Simulation summary

At the OFR2 level, NbMnNi2 (I4/mmm) (in the MoMnNi2 lattice) shows a net magnetization of 0.60 μ_B/atom.
At the MGGAC level, Pt4NiCd (P4/mmm) (remark: doubtful) shows a net magnetization of 0.30 μ_B/atom.
At the WC level, V5MnFe4 (P4/mmm) (remark: doubtful) shows a net magnetization of 0.04 μ_B/atom.
At the DFT-HSE06 level, Y2Co4Si3P (P4mm) (AFM, alternating (100) planes) (remark: doubtful: a missing or small moment may come from starting with too little spin, or none) shows a net magnetization of 0.00 μ_B/atom.
At the DFT-HSE06 level, MnZrO3 (R3c) ((0001)-plane biaxial strain: +0.75%) shows a net magnetization of 0.00 μ_B/atom.
At the vdW-DF-cx level, CoPtV2Si4 (Pm) shows a net magnetization of 0.03 μ_B/atom.
According to vdW-DF, Fe5Pb (P4/mmm) (AFM, alternating (110) planes) has a net magnetization of 0.00 μ_B/atom.
According to vdW-DF-C09, C12H20CoN2O12 (C2/m) (at 1 GPa) has a net magnetization of 0.06 μ_B/atom.
According to DFT-HSE06, Mn2Ga2S5 (P6_3/mmc) (in the Co2Ga2S5 lattice) has a net magnetization of 1.11 μ_B/atom.
According to DFT-PBEsol, LaCmBr3Cl3 (P-6) (under uniaxial strain of -1.5% in the [11-20] direction) has a net magnetization of 0.88 μ_B/atom.
At the SOGGA level, ScFeSb (P6_3mc) (AFM, alternating (0001) planes) shows a net magnetization of 0.00 μ_B/atom.
According to DFT-HSE06, CoSn (Pm-3m) (on the lattice of CoAl) (remark: doubtful) has a net magnetization of 0.43 μ_B/atom.
At the rVV10 level, NbCo2 (P6_3/mmc) ((0001)-plane biaxial strain: -0.8%) (remark: doubtful) shows a net magnetization of 0.00 μ_B/atom.
At the N12 level, BaCo2GaAs (Cmme) (FM ordering) shows a net magnetization of 0.02 μ_B/atom.
According to mBEEF, UFe4C4 (I4/m) has a net magnetization of 0.57 μ_B/atom.
According to r2SCAN-L, Ti2NbVO8 (P2/m) ((001)-plane biaxial strain: +1.5%) has a net magnetization of 0.17 μ_B/atom.
At the DFT-PBEsol level, CoAg2Ni6Cu6 (Fmm2) (2 GPa) shows a net magnetization of 0.29 μ_B/atom.
As measured, MnFeCoNi (fcc, Fm-3m) at ambient pressure has a saturation moment per atom of 0.19 μB (as-cast, not at 0 K). According to DFT (LDA), MnFeCoNi (I-4m2) (12 GPa) has a net magnetization of 0.66 μ_B/atom.
At the rVV10 level, NpPt2Ge2 (I4/mmm) (remark: not the ground state; doubtful: it relaxed to a cell whose proportions differ from the given one's by over 8%) shows a net magnetization of 0.83 μ_B/atom.
At the optB88-vdW level, V4MnIr5 (P4/mmm) (remark: doubtful: the result may owe much to the strain of another method's geometry) shows a net magnetization of 0.38 μ_B/atom.
At the DFT-PBEsol level, Co2Pt2PdNi (P4mm) (-0.75% biaxial strain in the (001) plane) shows a net magnetization of 0.91 μ_B/atom.
According to WC, HfV (Pm-3m) (noncoplanar tetrahedral spin state) has a net magnetization of 0.00 μ_B/atom.
At the DFT (LDA) level, NpAlGa (P6_3/mmc) shows a net magnetization of 1.07 μ_B/atom.
At the r2SCAN+D3(BJ) level, Ca2FeO3Cl (P4/nmm) shows a net magnetization of 0.68 μ_B/atom.